Calculated properties

According to r2SCAN+rVV10, Pd4Pt3 (No. 146) (cell parameters taken from Pt3Ni4) has a computed band gap of 0.00 eV.

According to r2SCAN+rVV10, EuGe2P2 (No. 166) has a computed band gap of 0.00 eV.